Compound & Symmetry & System & Functional & Remark & Result \\
\hline
BaCa3O4 & Pm-3m & - & PBEsol & - & atomic volume 15.8 A^3/atom \\
MoMnFeAl & P4mm & +1.2% (100) biaxial strain & r2SCAN & - & min. optical phonon freq. at Γ (imag. as negative) 143.1 cm^-1 \\
Mn$_2$FeB$_2$ & Cmmm & - & PET-OMat-S (machine-learned potential) & - & arithmetic mean of the Voigt and Reuss shear moduli 123.9 GPa; Young's modulus (Voigt–Reuss–Hill average) 311.1 GPa; Poisson's ratio ν$_H$ in the Hill approximation 0.255; longitudinal sound velocity v$_l$ (polycrystalline) 7.369 km/s; isotropic aggregate V$_S$ 4.224 km/s; elastic Debye temperature θ$_D$ 672.7 K \\
YAgAu$_2$ & I4/mmm & - & MACE-MPA-0 (machine-learned potential) & without LO-TO splitting & highest-frequency Γ mode without LO–TO splitting 137 cm^-1 \\
Pb$_3$GeO$_6$ & R$\bar{3}$ & - & PBEsol & - & elastic Debye temperature θ$_D$ 318.8 K \\
BaB2HfO6 & R-3 & +1% uniaxial strain along [11-20] & HSE06+BSE & - & lowest direct exciton binding energy 0.997 eV; BSE refractive index at 589 nm 1.881 \\
Li2ScGaTe4 & I-4 & - & r2SCAN & - & min. optical phonon freq. at Γ (imag. as negative) 46.26 cm^-1; one-third of the trace of the high-frequency dielectric tensor 6.029; n$_∞$ (orientational average) 2.455 \\
Na$_2$PdO$_3$ & C2/m & - & r2SCAN & doubtful & harmonic mean of the directional hole effective masses 2.070 mₑ \\
Ta2Au2In & I4/mmm & - & HSE06 & - & electronic density of states near the Fermi level (within about 0.2 eV) 0.631 states/eV per atom \\
Ti$_2$AlN MAX phase & - & +1% (0001) biaxial strain & LDA & without LO-TO splitting & highest-frequency Γ mode without LO–TO splitting 621 cm^-1 \\
Sc5SbBi4 & Immm & - & PBEsol & - & elastic Debye temperature θ$_D$ 237.2 K \\
W$_2$TiSi$_2$C$_5$ & R3m & - & optB86b-vdW & doubtful: it includes the strain energy of another functional's geometry & heat of formation 0.19 eV atom⁻¹ \\
B19 TiAu & Pmma & - & HSE06 & - & min. optical phonon freq. at Γ (imag. as negative) 75.31 cm^-1 \\
K$_2$CaMgAs$_2$ & P$\bar{4}$m2 & - & PET-OMat-S (machine-learned potential) & - & heat of formation -0.76 eV atom⁻¹ \\
LiLu$_2$AuO$_2$Te$_2$ & P$\bar{4}$m2 & - & PBEsol & - & incompressibility 78 GPa \\
La$_2$Rh$_3$Ni & R$\bar{3}$m & - & MACE-MPA-0 (machine-learned potential) & - & heat of formation -0.65 eV atom⁻¹ \\
BaHfS$_3$ & C2/m & - & PBEsol & - & incompressibility 45 GPa \\
Ag$_2$ZnGeTe$_4$ & I$\bar{4}$ & - & PET-OMAD-S (machine-learned potential) & - & min. optical phonon freq. at Γ (imag. as negative) 28.75 cm^-1; lattice thermal conductivity (κ$_{xx}$ + κ$_{yy}$ + κ$_{zz}$)/3 at 300 K 1.465 W/mK; κ$_L$ (⊥ c, 300 K) 1.492 W/mK; phonon thermal conductivity along the c-axis at 300 K 1.409 W/mK; mean κ$_{lat}$ of the monoisotopic crystal at T = 300 K 1.472 W/mK \\
LaYPd$_2$O$_5$ & Pm & - & r2SCAN & - & atomic volume 13.3 A^3/atom \\
MgCN$_2$ & R$\bar{3}$m & - & G0W0+BSE & - & lowest direct exciton binding energy 1.081 eV; BSE refractive index at 589 nm 1.843 \\
BaAu$_2$Si$_2$ & I4/mmm & - & HSE06 & - & electronic density of states near the Fermi level (within about 0.2 eV) 0.312 states/eV per atom; arithmetic mean of the Voigt and Reuss shear moduli 43.20 GPa; Young's modulus (Voigt–Reuss–Hill average) 111.1 GPa; elastic stiffness constant C$_{11}$ 126.0 GPa; elastic stiffness constant C$_{12}$ 59.89 GPa; elastic stiffness constant C$_{13}$ 64.77 GPa \\
ordered Sn$_{1.5}$Ge$_{1.5}$C & R3m & - & PET-OMAD-S (machine-learned potential) & without LO-TO splitting & highest-frequency Γ mode without LO–TO splitting 658 cm^-1 \\
Pd$_5$CdSe & P4/mmm & using the Pd$_5$InSe cell parameters & vdW-DF3-opt1 & - & calculated energy band gap 0.00 eV \\
CsSnS$_3$ & P$\bar{1}$ & - & PBEsol & - & atomic volume 31.2 A^3/atom \\
Ag2CdGeSe4 & I-4 & - & r2SCAN+D3(BJ)-ATM & - & harmonic mean of the directional hole effective masses 0.251 mₑ \\
K₂ThI₆ (potassium thorium iodide) & P-31m & - & rVV10 & - & heat of formation -1.68 eV atom⁻¹ \\
Hf$_5$Si & R32 & - & PBEsol & - & min. optical phonon freq. at Γ (imag. as negative) 54.78 cm^-1 \\
Pb$_3$ZnSe$_3$Te & R3m & - & r2SCAN & without LO-TO splitting & highest-frequency Γ mode without LO–TO splitting 159 cm^-1 \\
Pt$_3$RhCu$_2$Al$_6$ & I4mm & +2% equibiaxial strain in (001), other strain components zero & PBEsol & without LO-TO splitting & highest-frequency Γ mode without LO–TO splitting 327 cm^-1 \\
Pb$_3$Ta$_2$O$_8$ & R$\bar{3}$m & - & HSE06 & - & atomic volume 16.4 A^3/atom \\
rock-salt ZrN & Fm-3m & -0.8% biaxial strain in the (110) plane & PET-MAD-S 1.6 (machine-learned potential) & - & elastic strain energy 2.003 meV per atom; mean in-plane normal stress in the tension-positive convention -3.364 GPa \\
GaAl$_6$BN$_8$ & F$\bar{4}$3m & - & revTPSS & doubtful: it includes the strain energy of another functional's geometry & heat of formation -1.13 eV atom⁻¹ \\